First-principles data

Calculations on a (100)-oriented Hf2TiIrO8 surface [#35] (10.0 Å film) with PBEsol (remark: doubtful) yield a surface formation energy of 1.31 J/m2.
Calculations on a (11-20)-oriented CsSrBiBr6 surface [#149] (3.8 Å film) with HISS (remark: doubtful: it includes the strain energy of another functional's geometry) yield a surface formation energy of 0.18 J/m2.
With r2SCAN, we obtain for a (010)-oriented SrSnS2 surface [#8] (8.8 Å film) a surface formation energy of 0.30 J/m2.
Calculations on a (100)-oriented Pb4S3Se surface [#59] (8.4 Å film) with WC (remark: doubtful: it includes the strain energy of another functional's geometry) yield a surface formation energy of 0.44 J/m2.
Calculations on a (110)-oriented VW surface [#227] (8.7 Å film) with MACE-MPA-0 (machine-learned potential) yield a surface formation energy of 3.03 J/m2.
Calculations on the (110) surface of LaRhGe [I41md] (7.6 Å film) with SevenNet-l3i5 (machine-learned potential) yield a surface formation energy of 0.94 J/m2.
Calculations on a (010)-oriented SrRuSi2 surface [#11] (8.1 Å film) with HSE06 (remark: doubtful: it includes the strain energy of another functional's geometry) yield a surface formation energy of 1.24 J/m2.
Calculations on a (100)-oriented Ti6CN2O3 surface [#12] (6.4 Å film) with r2SCAN yield a surface formation energy of 1.49 J/m2.
With HSE06, we obtain for a (10-10)-oriented Ti2Si surface [#189] (5.9 Å film) (remark: doubtful: it includes the strain energy of another functional's geometry) a surface formation energy of 2.65 J/m2.
Calculations on the (010) surface of KH2N [P21212] (10.5 Å film) with PET-OMAD-S (machine-learned potential) yield a surface formation energy of 0.09 J/m2.
Calculations on a (010)-oriented Zr2CoSi surface [#26] (10.6 Å film) with HSE06 (remark: doubtful: it includes the strain energy of another functional's geometry) yield a surface formation energy of 2.08 J/m2.
Calculations on a (010)-oriented Mg2Ir3Zn3 surface [#38] (5.9 Å film) with r2SCAN yield a surface formation energy of 1.66 J/m2.
Calculations on the (010) surface of Ca2PtAu [Amm2] (5.8 Å film) with PBEsol yield a surface formation energy of 1.01 J/m2.
Calculations on a (010)-oriented LaY4P5 surface [#71] (11.4 Å film) with SevenNet-0 (machine-learned potential) yield a surface formation energy of 0.67 J/m2.
Calculations on the (100) surface of YRu2CP [Cmcm] (5.6 Å film) with r2SCAN+SOC (remark: doubtful: it includes the strain energy of another functional's geometry) yield a surface formation energy of 2.20 J/m2.
Calculations on a (010)-oriented monoclinic ruthenium tetraphosphide surface (11.6 Å film) with HSE06 yield a surface formation energy of 1.95 J/m2.